Simulation summary

formula, space group, system, theory, average volume per atom [Å3/atom]
Cr2FeRuN, P4/mmm, -1% biaxial strain in the (110) plane, PET-OMat-S (machine-learned potential), 10.6